DFT results

Calculations on a pair made of scandium replacing gallium and a native nitrogen interstitial in wurtzite GaN (P63mc) (charge +1, spin 1, about Cs symmetry, nucleus: Ga with 4 N at 1.90 to 1.93 Å, 1.93 Å from the atom with the most spin) with PBEsol on HSE06 geometries (remark: the isotropic part lacks core polarization) yield an isotropic hyperfine parameter a(⁶⁹Ga) of 52.0 MHz and a Ga-69 dipolar hyperfine constant A_dip (A∥ = A_iso + 2A_dip) of 14.3 MHz.